Simulation summary

[PBE] WVO4 (Cmmm): theoretical density = 7.598 g cm⁻³, mean nearest-neighbour distance = 1.968 Å, length of lattice vector a = 6.646 Å, unit-cell parameter b = 6.855 Å, length of lattice vector c = 2.866 Å, mean distance between the vanadium site and the 6 closest atoms = 1.998 Å
[PBEsol] gallium sesquioxide (R-3): theoretical density = 6.104 g cm⁻³, mean nearest-neighbour distance = 1.918 Å, length of lattice vector a = 5.040 Å, length of lattice vector c = 13.91 Å, mean distance between the gallium site and the 6 closest atoms = 2.014 Å; vs lab value: Ga2O3 (α (corundum type), R-3c): density 6.4762 g/cm³ (297 K, X-ray density)
[PBEsol] Ga2NP (P3m1): theoretical density = 4.944 g cm⁻³, mean nearest-neighbour distance = 2.075 Å, length of lattice vector a = 3.508 Å, length of lattice vector c = 17.43 Å, mean distance between the phosphorus site and the 4 closest atoms = 2.274 Å
[PBEsol] CsAgH2 (R-3m): theoretical density = 6.139 g cm⁻³, mean nearest-neighbour distance = 2.406 Å, length of lattice vector a = 3.469 Å, length of lattice vector c = 18.91 Å, mean distance between the silver site and the 6 closest atoms = 2.214 Å